DFT results

At the PET-OMAD-S (machine-learned potential) level, TiAlAgS₄ (space group C2, no. 5) shows a frequency of the lowest Γ-point optical mode (negative values denote imaginary frequencies) of 31.84 cm⁻¹.
According to LDA, CaGeSe2 (space group Fd-3m) has a frequency of the lowest Γ-point optical mode (negative values denote imaginary frequencies) of 65.41 cm⁻¹.
According to MACE-MPA-0 (machine-learned potential), Ba2LuBiO6 (space group C2/m) has a frequency of the lowest Γ-point optical mode (negative values denote imaginary frequencies) of 13.80 cm⁻¹.
According to PET-OMAD-S (machine-learned potential), PbLi₂Si (space group F4̄3m, no. 216) has a frequency of the lowest Γ-point optical mode (negative values denote imaginary frequencies) of 87.94 cm⁻¹.
According to r2SCAN+D3(BJ), anti-CdCl2-type Cs2O (space group R-3m) (+1.5% biaxial strain in the (0001) plane) has a frequency of the lowest Γ-point optical mode (negative values denote imaginary frequencies) of 54.96 cm⁻¹.
According to SevenNet-l3i5 (machine-learned potential), TlMoOF₂ (space group P4/mmm, no. 123) has a frequency of the lowest Γ-point optical mode (negative values denote imaginary frequencies) of -50.54 cm⁻¹.
According to PBEsol, GaLi₃N₂ (space group Ia3̄, no. 206) (-3% equibiaxial strain in (110)) has a frequency of the lowest Γ-point optical mode (negative values denote imaginary frequencies) of 153.5 cm⁻¹, a mean clamped-ion dielectric constant of 5.069 and a direction-averaged n(0) of 2.251.
At the PET-OMat-S (machine-learned potential) level, AlMgY₂ (space group P4/mmm, no. 123) shows a frequency of the lowest Γ-point optical mode (negative values denote imaginary frequencies) of 108.1 cm⁻¹.
According to PET-OMat-S (machine-learned potential), ZnPdZrMg (space group F4̄3m, no. 216) has a frequency of the lowest Γ-point optical mode (negative values denote imaginary frequencies) of 100.9 cm⁻¹.
According to PBEsol, Be₂Cd₃Se₄Te (space group R3m, no. 160) has a frequency of the lowest Γ-point optical mode (negative values denote imaginary frequencies) of 24.03 cm⁻¹.
According to Stillinger-Weber (force field), ordered Cd₀.₃₇₅Zn₀.₆₂₅S₀.₅Se₀.₅ (space group P3m1, no. 156) has a frequency of the lowest Γ-point optical mode (negative values denote imaginary frequencies) of 30.62 cm⁻¹.
At the MACE-MPA-0 (machine-learned potential) level, MgPb₅Se₃Te₃ (space group P3m1, no. 156) shows a frequency of the lowest Γ-point optical mode (negative values denote imaginary frequencies) of 25.26 cm⁻¹.